DFT results

WC run on SrHOF (space group P63mc), +1.5% shear strain between [1-100] and [11-20] finished: E(ε) − E(0) = 0.111 meV/atom, shear stress τ = 0.191 GPa
PBEsol run on Ca₅Pt₄ (space group C2/m, No. 12), under biaxial strain of +2.25% in the (001) plane finished: E(ε) − E(0) = 5.730 meV/atom, mean in-plane normal stress in the tension-positive convention = 1.782 GPa
PET-OMat-S (machine-learned potential) run on TiMnPdCd (space group Pmmm), -1.5% biaxial strain in the (010) plane (remark: doubtful: it relaxed to a cell whose proportions differ from the given one's by over 8%) finished: E(ε) − E(0) = 3.811 meV/atom, mean in-plane normal stress in the tension-positive convention = -2.686 GPa
LDA run on SnS₂ (space group R3̄m, No. 166), under uniaxial strain of +2.4% in the [11̄00] direction finished: E(ε) − E(0) = 4.471 meV/atom, applied uniaxial stress (σ > 0 for tension) = 2.647 GPa
Stillinger-Weber (force field) run on HgCd₃Zn₄Te₈ (space group R3m, No. 160), +1.2% [0001]/[11̄00] shear strain finished: E(ε) − E(0) = 0.221 meV/atom, shear stress τ = 0.189 GPa
r²SCAN run on In4Al3Sb7 (space group R3m), +3% biaxial strain in the (0001) plane finished: E(ε) − E(0) = 17.97 meV/atom, mean in-plane normal stress in the tension-positive convention = 2.801 GPa
PET-OMat-S (machine-learned potential) run on PtTe₂ (space group P3̄m1, No. 164), ε_biax = +2% in the (0001) plane, all other strains zero finished: E(ε) − E(0) = 11.67 meV/atom, mean in-plane normal stress in the tension-positive convention = 3.445 GPa
r²SCAN run on TiCuB (space group P-3m1), +1.5% biaxial strain in the (0001) plane finished: E(ε) − E(0) = 4.904 meV/atom, mean in-plane normal stress in the tension-positive convention = 4.610 GPa
r²SCAN run on Ta₄SnC₂Se (space group P6̄m2, No. 187), under uniaxial strain of +3% in the [11̄00] direction, other dimensions fixed (remark: doubtful) finished: E(ε) − E(0) = 9.243 meV/atom
EAM (force field) run on Ta₃W₂Mo₃ (space group Pmmm, No. 47), under biaxial strain of +1% in the (001) plane finished: E(ε) − E(0) = 3.861 meV/atom, mean in-plane normal stress in the tension-positive convention = 3.741 GPa
r²SCAN run on NbAs (space group I4₁md, No. 109), +1.12% [001]/[110] shear strain finished: E(ε) − E(0) = 0.561 meV/atom, shear stress τ = 0.911 GPa
vdW-DF3-opt1 run on chalcopyrite AgGaSe2 (space group I-42d), +2.25% shear strain between [001] and [110] finished: E(ε) − E(0) = 0.703 meV/atom, shear stress τ = 0.429 GPa
PBEsol run on La₆UO₁₂ (space group R3̄, No. 148), under biaxial strain of +1% in the (0001) plane finished: E(ε) − E(0) = 2.446 meV/atom, mean in-plane normal stress in the tension-positive convention = 2.367 GPa
PBEsol run on Sr₄Zr₃O₁₀ (space group I4/mmm, No. 139), under uniaxial strain of +2% in the [110] direction finished: E(ε) − E(0) = 3.239 meV/atom, applied uniaxial stress (σ > 0 for tension) = 3.716 GPa
r²SCAN run on BaCu₂O₂ (space group I4₁/amd, No. 141), under biaxial strain of -1.5% in the (110) plane finished: E(ε) − E(0) = 2.665 meV/atom, mean in-plane normal stress in the tension-positive convention = -1.635 GPa
PBEsol run on beta-HgS, under uniaxial strain of +2.4% in the [110] direction finished: E(ε) − E(0) = 1.981 meV/atom, applied uniaxial stress (σ > 0 for tension) = 1.088 GPa
LDA run on CdZn3O4 (space group P-4m2), -0.75% biaxial strain in the (001) plane finished: E(ε) − E(0) = 0.314 meV/atom, mean in-plane normal stress in the tension-positive convention = -0.554 GPa
CHGNet 0.3.0 (machine-learned potential) run on β1-Cu₃Al (space group Fm3̄m, No. 225), under uniaxial strain of +0.5% in the [111] direction finished: E(ε) − E(0) = 0.142 meV/atom, applied uniaxial stress (σ > 0 for tension) = 0.706 GPa
PBEsol run on In₇Pb₅ (space group Pmm2, No. 25), ε_biax = +2.25% in the (001) plane, all other strains zero (remark: doubtful) finished: E(ε) − E(0) = 8.058 meV/atom
SevenNet-0+D3(BJ) (machine-learned potential) run on stibnite Sb₂S₃ (space group Pnma, No. 62), +1.5% [001]/[010] shear strain finished: E(ε) − E(0) = 0.427 meV/atom, shear stress τ = 0.396 GPa
PET-OMAD-S (machine-learned potential) run on Hf₄Nb₄Mo (space group I4/mmm, No. 139), under uniaxial strain of -2.4% in the [100] direction finished: E(ε) − E(0) = 3.009 meV/atom, applied uniaxial stress (σ > 0 for tension) = -2.041 GPa
MACE-MPA-0 (machine-learned potential) run on ZnTa2O6 (space group P42/mnm), +1.5% biaxial strain in the (100) plane, other dimensions held finished: E(ε) − E(0) = 7.059 meV/atom, mean in-plane normal stress in the tension-positive convention = 6.128 GPa
MACE-MPA-0 (machine-learned potential) run on ordered MnP₀.₂₅As₀.₇₅ (space group Pm, No. 6), under uniaxial strain of +2.4% in the [001] direction finished: E(ε) − E(0) = 4.691 meV/atom, applied uniaxial stress (σ > 0 for tension) = 4.496 GPa
EAM (force field) run on Pt₃Ni (space group P4/mmm, No. 123), under uniaxial strain of +1.6% in the [001] direction, other dimensions fixed finished: E(ε) − E(0) = 2.839 meV/atom, applied uniaxial stress (σ > 0 for tension) = 4.072 GPa
PBEsol run on MgZnMo2O8 (space group P2), +2.25% shear strain between [010] and [001] finished: E(ε) − E(0) = 0.915 meV/atom, shear stress τ = 1.223 GPa
SOGGA run on ordered Sn₀.₃₇₅Ge₀.₃₁₂₅Si₀.₃₁₂₅ (space group P3m1, No. 156), under biaxial strain of -1% in the (0001) plane finished: E(ε) − E(0) = 2.497 meV/atom, mean in-plane normal stress in the tension-positive convention = -1.449 GPa
PET-OMat-S (machine-learned potential) run on Co₃Ga₂In₂ (space group R3̄m, No. 166), under biaxial strain of -1.5% in the (101̄0) plane finished: E(ε) − E(0) = 3.957 meV/atom, mean in-plane normal stress in the tension-positive convention = -2.655 GPa
r²SCAN run on CoPdNi2Si4 (space group Pm), -3% biaxial strain in the (001) plane (remark: doubtful) finished: E(ε) − E(0) = 23.66 meV/atom
r²SCAN run on Pb₇S₃Se₃Te (space group R3m, No. 160), under biaxial strain of +1% in the (0001) plane finished: E(ε) − E(0) = 1.292 meV/atom, mean in-plane normal stress in the tension-positive convention = 0.739 GPa
rev-vdW-DF2 run on SnGeSTe (space group Pm, No. 6), under uniaxial strain of -3% in the [010] direction finished: E(ε) − E(0) = 3.889 meV/atom, applied uniaxial stress (σ > 0 for tension) = -1.567 GPa
PET-MAD-S 1.6 (machine-learned potential) run on Ir₃Al (space group I4/mcm, No. 140), under biaxial strain of -1% in the (001) plane finished: E(ε) − E(0) = 4.601 meV/atom, mean in-plane normal stress in the tension-positive convention = -5.450 GPa
r²SCAN run on La2CoNiCu2Si4 (space group P4mm), +1.5% biaxial strain in the (110) plane finished: E(ε) − E(0) = 4.317 meV/atom, mean in-plane normal stress in the tension-positive convention = 2.802 GPa